Computed values

According to PBEsol (partly with r²SCAN force constants) + T-matrix and Boltzmann transport, Pt(Zn) in zincite (zinc monoxide) (charge -1, 1 unpaired electron, Pt relaxed off the site, no free-carrier scattering, 1e20 defects/cm³) (remark: the same calculation in r2SCAN missed its lab check on dopants that give free carriers; leaves out scattering by the defect's spin or reorientation) has a mean phonon-defect scattering rate at 1.5 THz (mass perturbation only) of 11 ns⁻¹, a mean phonon-defect scattering rate at 2 THz (mass perturbation only) of 94 ns⁻¹, a mean phonon-defect scattering rate at 3 THz (mass perturbation only) of 28 ns⁻¹ and a mean phonon-defect scattering rate at 4 THz (mass perturbation only) of 23 ns⁻¹.
According to HSE06 (partly with r²SCAN force constants) + T-matrix and Boltzmann transport, Na(Zn) in IGZO (ZnInGaO₄) (space group #160) (ordered model, charge -1, no free-carrier scattering, 1e20 defects/cm³) (remark: the same calculation in r2SCAN missed its lab check on dopants that give free carriers; the change in the bonds probably reaches beyond the atoms calculated; the real, disordered material conducts heat much less well) has a mean phonon-defect scattering rate at 1.5 THz (mass perturbation only) of 0.18 ns⁻¹.